DFT results

| compound | system | theory | remark | impurity segregation energy from the most stable site in the tungsten bulk (negative if the impurity is bound) [eV] |
|---|---|---|---|---|
| asymmetric CSL grain boundary in bcc W (Σ = 27, 35.4°, (1 4̄ 1)/(1̄1 4̄ 5)) with an O interstitial | number 3 of 88 candidate sites, most stable first, ranked by a machine-learned force field, solute areal density 0.78 nm⁻² | DFT (r2SCAN) | not checked against measurements | -3.31 |